1. β-Si3N4(0001) termination carrying 6.0 NH2 + 6.0 NH per nm², surface N atom (bonded to H and Si, and to Hf of the adsorbate; accepting an H bond from N; 0.1 Å above the adsorbate-free surface's top heavy atom) beside the adsorbed product of the step N-Hf(NH2)(NEtMe)2* + NH3 → N-Hf(NH2)2(NEtMe)* + HNEtMe (earlier: Hf(NEtMe)4 binds at N-H and loses NEtMe as HNEtMe, then NH3 replaces the grafted group's NEtMe with NH2, releasing HNEtMe), surface concentration Γ = 0.67 nm⁻²: HSE06 ΔSCF on r2SCAN+rVV10 geometries (remark: its lab check passed, but had no case like this; the product may have lower forms) BE(N 1s) relative to E_vac of the surface prior to adsorption (single-line experimental calibration) 400.36 eV, N 1s binding energy shift relative to the substrate peak -0.07 eV
2. TiN(111) with a complete O monolayer at the would-be N positions and 1/3 ML of H bound to O, surface N atom (bonded to 6 Ti; 2.3 Å below the surface's top heavy atom; one of 12 alike): PBEsol ΔSCF on r2SCAN+rVV10 geometries (remark: its lab check passed, but had no case like this; an idealized termination) N 1s XPS peak position on a Fermi-referenced binding-energy scale calibrated with one measured line 397.56 eV, N 1s binding energy shift relative to the substrate peak 0.12 eV
3. orthorhombic Hf0.5Zr0.5O2 between TiN(111) electrodes, N atom (bonded to 3 Ti at 2.10 to 2.15 Å and 2 Zr at 2.15 to 2.19 Å; 3.6 Å from the defect's centre; 1.3 Å outside the electrode's outer plane that the polarization points towards) at Al on Ti's site (in the electrode's outer plane that the polarization points towards) in a stack: r2SCAN ΔSCF (remark: atoms' shifts narrowly missed their lab check; one small model of the interface; includes a wider rearrangement of the stack; atoms move off their sites; the stack's own moments are left out) Fermi-level-referenced N 1s binding energy (calibrated with one measured line) 397.11 eV, N 1s core-level shift (CLS) referenced to the mean binding energy within the electrode in the absence of the defect 0.04 eV
4. bare (010) surface of NiSi (space group Pnma, b < a and b < c), N atom (in C6H18N3Si; bonded to 2 C and Si; N-C 1.45 Å, N-Si 1.72 Å) of reacted SiH(NMe2)3 (split into C6H18N3Si (on Si) and H (on Ni)), surface concentration Γ = 0.89 nm⁻²: PBEsol ΔSCF on r2SCAN+rVV10 geometries (remark: its lab check passed, but had no case like this; the thin slab distorts; the surface is metastable, as it has a lower form; other products may be lower; the hole is probably overscreened in this small cell) N 1s XPS peak position on a Fermi-referenced binding-energy scale calibrated with one measured line 399.30 eV